compound & space group & case & method & remark & result \\
\hline
bare W(110) surface & - & reaction HfCp(NMe2)3 → Hf(C5H5)(NMe2)2* + NMe2* (HfCp(NMe2)3 = (cyclopentadienyl)tris(dimethylamido)hafnium) at a full inhibitor layer of benzaldehyde (bound by benzaldehyde → C7H5O* + ½ H2; 2.0 per nm²), cell footprint 1.48 nm², gas pressure set to 10 Pa & transition-state theory on r²SCAN+rVV10 & not checked against measurements; from a constrained structure, not a true saddle; the final products' energy is unknown; the inhibitors move aside, over an unknown barrier; with estimated vibrations & log10 of the net rate per site in s⁻¹, ignoring competing reactions (150 °C) -34.7; log10 of the net rate per site in s⁻¹, ignoring competing reactions (250 °C) -29.4; log10 of the net rate per site in s⁻¹, ignoring competing reactions (350 °C) -25.8 \\
clean Mo(110) surface after uptake of 4.8 Cl atoms/nm² & - & removal of one surface atom as MoCl4(g), cell area 0.84 nm² & r²SCAN+rVV10 & not checked against measurements; an upper bound & removal energy (at the easiest site found, with any ligands taken from the surface) 10.03 eV \\
(0001) surface of β-Si₃N₄ carrying 6.0 fluorine atoms and 6.0 NH groups per nm², following HF adsorption to a coverage of 0.7 nm⁻² & - & removal of one surface atom as SiF4(g), cell area 1.50 nm² & r²SCAN+rVV10 & not checked against measurements; an upper bound & removal energy (at the easiest site found, with any ligands taken from the surface) 5.96 eV \\
the gas-phase dissociative electron attachment e⁻ + Ti(iPr)(OMe)3 → Ti(iPr)(OMe)2 + OCH3⁻ & - & - & B2GP-PLYP-D3(BJ)//ωB97X-D3(BJ) & not checked against measurements & thermochemical threshold energy at 0 K 3.13 eV \\
one H2 molecule on free-standing graphene with a six-atom hole (one ring) & - & dissociated and chemisorbed & RPBE-D3(0) on r²SCAN+rVV10 geometries & one such state, which may not be the lowest & size of the largest atomic moment that opposes the main one (in its PAW sphere) 0.52 μB; size of the largest atomic moment (in its PAW sphere) 0.52 μB \\
dissociative (e,2e) reaction of gas-phase SiF(NCO) leading to neutral Si(NCO) and the F⁺ ion & - & - & B2GP-PLYP-D3(BJ)//ωB97X-D3(BJ) & not checked against measurements & thermochemical threshold energy at 0 K 23.65 eV \\
gaseous ReH & - & name: rhenium monohydride & ωB97M-V//ωB97X-D3(BJ) & - & H 1s share of the extra electron's orbital in the relaxed anion 30 %; Re 5d share of the extra electron's orbital in the relaxed anion 19 %; Re 6s share of the extra electron's orbital in the relaxed anion 18 %; share of the extra electron's orbital in the relaxed anion that lies outside the free atoms' occupied shells 34 %; root-mean-square radius of the extra electron's orbital in the relaxed anion 2.4 Å \\
SiO* → O* + Si* on Co/Si-terminated CoSi(100) & - & - & harmonic transition-state theory on optB88-vdW//rev-vdW-DF2 & the same calculation in rev-vdW-DF2 missed its lab check on barriers & log10 of the forward rate constant in s⁻¹ (200 °C) 6.9; log10 of the forward rate constant in s⁻¹ (300 °C) 8.0; log10 of the forward rate constant in s⁻¹ (400 °C) 8.7; log10 of the backward rate constant in s⁻¹ (300 °C, per site at unit coverages) 11.9; log10 of the reaction probability per collision from the gas (300 °C) 0.0 \\
O₂Si-back-bonded Si dangling bond near the SiO₂/Si(001) interface of model 2 & - & 0.9 Å into the amorphous SiO2 from interface 1, total charge +1, reaction: Si-H + H on an anion → bare Si + H2 & HISS + transition-state theory with a kT/h prefactor & one path at one site in one model; the bonds that change differ from those named; the reactants have a lower arrangement; the same calculation in HSE06 missed its lab check & log10 of the zero-point-corrected forward rate per second (at 125 °C) 9.5; log10 of the zero-point-corrected forward rate per second (at 400 °C) 11.1 \\
CHCNH2 adsorbed on Co(0001) & - & - & r²SCAN+rVV10//rev-vdW-DF2 & the same calculation in rev-vdW-DF2 missed its lab check on binding energies & harmonic free energy of adsorption at 10 Pa (200 °C) -1.96 eV; harmonic free energy of adsorption at 10 Pa (300 °C) -1.69 eV; harmonic free energy of adsorption at 10 Pa (400 °C) -1.43 eV \\
bare AlN(10-10) & - & reacted SiCl4 (split into Cl3Si (on Al and N) and Cl (on Al)), coverage 1.08 per nm² & r²SCAN on r²SCAN+rVV10 geometries & other products may be lower & shift of the vacuum level by the adsorbate (relative to the adsorbate-free surface) 0.46 eV \\
scission of CCN* into C2* and N* on the (011) face of PtSi terminated by Si (axes b < a < c) & - & - & harmonic transition-state theory on optB88-vdW//rev-vdW-DF2 & the same calculation in rev-vdW-DF2 missed its lab check on barriers; the surface itself rearranges & log10 of the forward rate constant in s⁻¹ (200 °C) -19.1; log10 of the forward rate constant in s⁻¹ (300 °C) -13.5; log10 of the forward rate constant in s⁻¹ (400 °C) -9.5; log10 of the backward rate constant in s⁻¹ (300 °C, per site at unit coverages) 1.7 \\
gas-phase DEA pathway of TaCl₄(OCH₂CF₃) with TaCl₄⁻ as the ionic fragment and OCH₂CF₃ as the neutral fragment & - & - & PBE0-D3(BJ)//ωB97X-D3(BJ) & not checked against measurements; a ground state's spin is unsure & thermochemical threshold energy at 0 K 2.10 eV \\
gaseous Ga(dmamp) & - & dmamp: 1-dimethylamino-2-methyl-2-propoxo & ωB97M-V//PBE0-D3(BJ) & - & ground-state spin multiplicity 1 \\
Rh & Fm3̄m, cubic & randomly placed Si atoms on Rh sites, concentration of 2.9 per 100 host sites & PBEsol & - & density of states at the Fermi level 1.2 states/(eV atom) \\
amorphous In-Ga-Zn oxide (In:Ga:Zn = 4:1:1) & - & O atom (bonded to 3 In and 1 Zn; 2.82 Å from the defect) at interstitial H (charge -1; as a hydroxyl; nearest metals In at 2.4 Å, Zn at 2.5 Å, In at 2.5 Å, In at 2.8 Å and In at 2.9 Å) & HSE06 on r²SCAN geometries & such values missed their lab check; a learned potential made the glass; metals trap two of the electrons, and in HSE06 such forms are almost never as stable as charge +1; includes a lasting rearrangement of the glass & quadrupole coupling C_Q of ¹⁷O 2.20 MHz \\
rutile SnO₂ & P4₂/mnm, tetragonal & W in an interstitial position & HSE06 & a lower state may be missing; spin-orbit coupling matters here, and is left out; less sure for a partly filled d or f shell; an unsure finite-size correction; a charge may not be stable; the host's gap may be too narrow; the guest may have taken a host atom's site; this method missed its lab check & transition level above valence band (+6/+5) 1.12 eV; transition level below conduction band (+6/+5) 1.74 eV \\
the reaction RuO(C6H6)* → RuO* + C6H6* on Ru(10-11) & - & - & harmonic transition-state theory on r²SCAN+rVV10//rev-vdW-DF2 & the same calculation in rev-vdW-DF2 missed its lab check on barriers; close to its periodic image, so may depend on the cell's size & log10 of the forward rate constant in s⁻¹ (200 °C) 11.2; log10 of the forward rate constant in s⁻¹ (300 °C) 11.4; log10 of the forward rate constant in s⁻¹ (400 °C) 11.5; log10 of the backward rate constant in s⁻¹ (300 °C, per site at unit coverages) 7.8 \\
acetylacetone (enol) adsorbed on bare bixbyite Y2O3(111) & - & 0.52 intact molecules per nm² & r²SCAN+rVV10 & at best metastable, as a reacted form is lower in r2SCAN+rVV10 & adsorption energy (negative if bound) -2.37 eV \\
HfO₂ with the monoclinic P21/c structure, Er acceptors on 6.25% of the cation sublattice, O-site vacancies (1.56%) providing charge compensation & - & epitaxial constraint: polar phase (001), biaxial strain +2%, orientation of lowest energy for this phase, 1 SQS, Hf₃₀Er₂O₆₃ & r²SCAN+rVV10 & not checked against measurements; 4f levels left out & calculated band gap (counting any defect levels) 4.19 eV \\
amorphous InGaZnO₄ with a low mass density of 5.24 g cm⁻³ & - & O atom (bonded to 2 Ga and 1 Zn at 1.84 to 2.06 Å), undefected host, quenched structure no. 8 & HSE06 on r²SCAN geometries & such values missed their lab check; a learned potential made the glass & quadrupole coupling C_Q of ¹⁷O 6.00 MHz \\
Ni(CH2CHCH)Cp adsorbed on Si-terminated NiSi2(111) & - & - & rev-vdW-DF2 & - & shortest bond from adsorbate Ni to surface Si 2.28 Å; shortest bond from adsorbate Ni to surface Ni 2.56 Å; shortest bond from adsorbate C to surface Si 1.87 Å; longest Ni-C bond length within the adsorbate 2.25 Å; longest C-C bond length within the adsorbate 1.52 Å \\
dissociation of gaseous SiFCl₂Br⁺ into SiCl₂Br and F⁺ & - & - & ωB97M-V//ωB97X-D3(BJ) & not checked against measurements & dissociation energy at 0 K 12.99 eV \\
disordered RuO2 layer on Ru(0001), with 3.8 OH per nm² (a model of ruthenium's native oxide) versus amorphous SiO2 with 4.1 OH per nm² & - & initial uptake of HfCl4 with no inhibitor, precursor at 10 Pa & transition-state theory on r²SCAN+rVV10 (no better than guessing on published processes) & this method missed its lab check on sticking probabilities; first steps on ideal surfaces, not a film's selectivity; one patch of a glass that a learned potential made; the slab has a lower form; this approach missed its lab check on selectivity; uptake on oxidised Ru may be too high & log10 of the uptake rate on oxidised Ru over that on SiO2 (150 °C) 0.0; log10 of the uptake rate on oxidised Ru over that on SiO2 (250 °C) 0.0; log10 of the uptake rate on oxidised Ru over that on SiO2 (350 °C) 0.0 \\